HfZr2Pt4Ge4 (Immm) by r²SCAN => formation energy -0.82 eV/atom
LaO2 (P42/mnm) by rSCAN (remark: doubtful: it includes the strain energy of another functional's geometry) => formation energy -2.65 eV/atom
AuIF$_{6}$ (Immm) by PBEsol => formation energy -1.25 eV/atom
ordered In$_{0.8}$Ga$_{0.2}$As$_{0.2}$Sb$_{0.8}$ (Imm2) by PET-OMat-S (machine-learned potential) => formation energy -0.13 eV/atom
Sr2AgBi (Fm-3m) by rSCAN (remark: doubtful: it includes the strain energy of another functional's geometry) => formation energy -0.72 eV/atom
Ga$_{2}$In$_{5}$As$_{2}$Sb$_{5}$ (R3m) by MS1 (remark: doubtful: it includes the strain energy of another functional's geometry) => formation energy -0.14 eV/atom
SnIn$_{2}$MgAs$_{4}$ (Aem2) by PET-MAD-S 1.6 (machine-learned potential) => formation energy -0.38 eV/atom
AuScBa$_{2}$S$_{6}$ (Fm$\bar{3}$m) by HSE06 (remark: doubtful: it includes the strain energy of another functional's geometry) => formation energy -1.13 eV/atom
Ag$_{4}$Cu (Immm) by r²SCAN => formation energy 0.07 eV/atom
Sn$_{2}$Ni$_{3}$Sb (Cmcm) by PET-OMat-S (machine-learned potential) => formation energy -0.27 eV/atom
CdRh$_{6}$Ir (P4/mmm) by r²SCAN => formation energy 0.00 eV/atom
C$_{6}$H$_{12}$N$_{2}$Te$_{4}$ (P$\bar{1}$) by r²SCAN+rVV10 (remark: doubtful: it includes the strain energy of another functional's geometry) => formation energy 0.03 eV/atom
AlSbSe (P2$_{1}$/m) by rev-vdW-DF2 => formation energy -0.47 eV/atom
PtCoTi$_{2}$Si$_{2}$ (R3m) by LAK (remark: doubtful: it includes the strain energy of another functional's geometry) => formation energy -0.38 eV/atom
In$_{5}$RhHf (P4/mmm) by HSE06 => formation energy -0.32 eV/atom
Pd3Au8 (C2/m) by PBEsol => formation energy -0.09 eV/atom